antiperovskite Gd3AlC, (001)-plane biaxial strain: -3.6% by r²SCAN => theoretical E_g 0.0 eV